Calculated properties

ordered Mg0.5Zn0.5SnAs2 (space group #82) by r²SCAN -> formation energy from the elements -0.33 eV/atom
LaPdSi (space group #109) by HSE -> N(E) within ~0.2 eV of E_F 0.449 states/eV per atom
Pd2CuSn4 (space group #166), at 2 GPa by HISS -> N(E) within ~0.2 eV of E_F 0.266 states/eV per atom
Sc4MgAg (space group P4/mmm) by MACE-MPA-0 (machine-learned potential) -> elastic modulus C44 47.49 GPa, polycrystalline Poisson's ratio ν (Hill average) 0.284, longitudinal acoustic velocity (polycrystalline average) 4.706 km/s, speed of sound (shear waves, polycrystal) 2.584 km/s, Θ_D (elastic) 301.3 K